[ωB97M-V//r²SCAN+rVV10] β-ZrF4(100), reaction Zr* + 4 F* + 3 HCOOH(g) → Zr vacancy + ZrF(HCOO)3(g) + 3 HF(g) at a top Zr atom (originally bonded to 6 F), 1.54 nm² cell (remark: r2SCAN+rVV10 missed its lab check on which materials etch): overall reaction energy per atom removed = 3.95 eV